Calculated properties

Crystal & Symmetry & Method & Result \\
\hline
CsTi$_{2}$(PO$_{3}$F)$_{2}$(PO$_{4}$)F$_{2}$ & P2/c, no. 13 & HSE06 & calculated least direct gap 4.66 eV \\
Hf$_{2}$CP & P6$_{3}$/mmc, no. 194 & PBEsol & magnetic moment 0.00 μB per atom \\
RhTeCl & C2/m, no. 12 & a learned potential, on a structure that the potential relaxed and DFT didn't & volume by a learned potential, on a structure that it relaxed and DFT didn't 22.73 Å³ per atom; formation energy by a learned potential, on a structure that it relaxed and DFT didn't -0.641 eV per atom; energy above rivals by a learned potential, on a structure that it relaxed and DFT didn't -25 meV per atom \\
BaHfSeS$_{2}$ & Pnma, no. 62 & r²SCAN & volume 25.7 Å³ per atom \\